Calculated properties

| Compound | Symmetry | System | Method | Remark | Result |
|---|---|---|---|---|---|
| Bi2 In2 Te5 | P-3m1 | - | rVV10 | - | bulk modulus 37 GPa |
| S1 Sc4 Se5 | Pm | - | TPSS | - | theoretical smallest direct gap 1.201 eV |
| As1 Cs2 Li4 Sb1 | Pmm2 | - | r2SCAN | - | theoretical smallest direct gap 1.044 eV |
| Rh3 V1 | Pm-3m | uniaxial strain ε = -1.2% along [001] | r2SCAN | - | lowest optical phonon at the zone centre (negative if imaginary) 128.9 cm⁻¹ |
| C2 Ga1 S1 Ti4 | P-6m2 | - | MACE-MPA-0 (machine-learned potential) | - | elastic constant C44 114.4 GPa; Poisson's ratio (Hill average) 0.218; longitudinal speed of sound in a polycrystal 7.796 km/s; transverse speed of sound in a polycrystal 4.682 km/s; elastic Debye temperature 654.1 K |
| Pt5 Ta1 | Cmmm | 2 GPa | r2SCAN | - | lattice constant a 3.923 Å; lattice constant b 11.81 Å; lattice constant c 3.998 Å; density 20.74 g/cm³; mean distance to the nearest neighbour 2.733 Å; shortest distance from Ta to its first shell of neighbours 2.712 Å |
| C4 Hf3 Ti1 | I4/mmm | - | LDA | - | density of states within about 0.2 eV of the Fermi level 0.144 states/eV per atom |
| Ni1 Pd5 V2 | I4/mmm | - | PBEsol | - | bulk modulus 213 GPa |
| Pb3SeTe2 | Immm | - | vdW-DF3-opt2 | - | formation energy -0.44 eV/atom |
| Al1 Ta1 Y1 | P4/nmm | - | HSE12s+SOC | - | volume 22.7 Å³/atom |
| BaCdAl2Si | Imm2 | - | PBEsol | doubtful | Drude plasma energy (mean over directions) 3.119 eV; resistivity times mean free path, ρλ (mean over directions) 32.27 10⁻¹⁶ Ω m² |
| Au1 Be2 Ga1 Se4 | I-42m | - | r2SCAN | - | theoretical band gap 1.61 eV |